First-principles data

| formula | symmetry | case | functional | remark | result | observed |
|---|---|---|---|---|---|---|
| trigonal IrPt | P-3m1 | periodic 4/4 multilayer | WC | - | density of states within about 0.4 eV of the Fermi level 1.385 states/eV per atom | - |
| rhombohedral Hf3Zr3C2N2 | R3 | periodic 1/1 multilayer | PET-OMat-S (machine-learned potential) | - | formation energy -1.10 eV per atom | - |
| BiSbSe3 | - | two-dimensional crystal | HSE06+D3(BJ) | - | calculated smallest direct gap 1.492 eV | - |
| trigonal CoNiAsP | P3m1 | periodic 1/1 multilayer | DFT (PBEsol) | doubtful: it includes the strain energy of another functional's geometry | formation energy -0.41 eV per atom | - |
| PtPdTe4 | P2/m | - | DFT (PBE) | doubtful: it includes the strain energy of another functional's geometry | formation energy -0.35 eV per atom | - |
| tetragonal TiNbRu2Al4 | P-4m2 | - | revPBE | - | volume 15.3 Å³ per atom | - |
| trigonal In6AsPSb4 | P3m1 | periodic 2/2 multilayer | WC | - | volume 32.5 Å³ per atom | - |
| orthorhombic PdAuSn4Bi4 | P2221 | periodic 2/2 multilayer | DFT (PBE) | - | density of states within about 0.4 eV of the Fermi level 0.475 states/eV per atom | - |
| rhombohedral ZnInPS | R3m | - | BLYP | - | hole mass (harmonic mean over directions) 0.153 m_e | - |
| PbBi2Te4 | - | two-dimensional crystal | r2SCAN+rVV10 | - | electron affinity 4.31 eV | - |
| monoclinic MgFeS2O8 | C2/m | periodic 1/1 multilayer | MACE-MPA-0 (machine-learned potential) | - | bulk modulus 64 GPa | - |
| zinc-blende gallium arsenide | - | - | DFT (r2SCAN) | - | Vickers hardness (empirical estimate) 7.202 GPa; longitudinal speed of sound in a polycrystal 5.074 km/s; transverse speed of sound in a polycrystal 3.006 km/s; elastic Debye temperature 349.8 K | Vickers hardness 7.5 GPa (sphalerite, 50 g load), longitudinal speed of sound 5.24 km/s, transverse speed of sound 3.35 km/s (single crystal, 300 K, piezoelectrically active shear mode), Debye temperature 344 K (0 K) |
| monoclinic palladium(II) bromide (PdBr2) | C2/c | - | rev-vdW-DF2 | - | mean distance from Br to its 2 nearest neighbours 2.462 Å | - |
| ZnCdHg2S4 | P3m1 | 1 + 1 superlattice | PET-OMat-S (machine-learned potential) | - | elastic constant C44 17.08 GPa | - |
| orthorhombic TaNbGa6 | Cmmm | periodic 1/1 multilayer | PET-OMat-S (machine-learned potential) | - | volume 16.1 Å³ per atom | - |
| cobalt chloride (CoCl2) | - | two-dimensional crystal, parallel-stacked bilayer, Cl on top of Co | DFT (LDA) | - | largest spin moment on one atom 2.404 μB | - |